1. SrPtIn₄ (space group Cmcm, No. 63), temperature: 800: PET-MAD, by classical dynamics mean linear thermal expansion from 300 K to 800 K in dynamics under a universal potential 21.0 10⁻⁶/K